Simulation summary

compound  symmetry  functional  heat of formation [eV/atom]
AgYSe2  P-3m1, no. 164  DFT-HSE06  -1.42